Simulation summary

compound & symmetry & case & theory & remark & result \\
\hline
Fe$_3$AlO$_6$ & R3 & - & r²SCAN+rVV10 & - & magnetic moment 0.50 Bohr magnetons per atom \\
MoTe$_2$ (molybdenum ditelluride) & - & 2D sheet, +4.8% uniaxial strain along a shortest lattice vector, other dimensions held & DFT (PBE) & without LO-TO splitting & top zone-centre optical mode 273 cm^-1 \\
NiAs-type nickel(II) telluride & P6$_3$/mmc & -0.5% biaxial strain in the (0001) plane & DFT (PBEsol) & doubtful & average electron speed at the Fermi level 4.941 10⁵ m/s \\
Mg4SSe3 & Cc & - & MACE-MPA-0 (machine-learned potential) & - & E$_f$ -1.30 eV/atom \\
ScGe$_2$SbS$_5$ & P3m1 & - & rVV10 & - & E$_f$ -0.83 eV/atom \\
ordered Al$_{0.5}$In$_{1.5}$O$_3$ & R3 & -0.8% biaxial strain in the (0001) plane & DFT (PBE) & - & strain-induced change in total energy 1.810 meV/atom; average in-plane stress (σ$_{xx}$ + σ$_{yy}$)/2 (tensile > 0) -2.898 GPa \\
Al$_2$GaBP$_4$ & Pm & - & HSE03 & - & theoretical direct band gap 1.383 eV \\
InZn$_2$AgSe$_4$ & Cm & - & DFT (PBE) & - & V/N 26.2 A^3/atom \\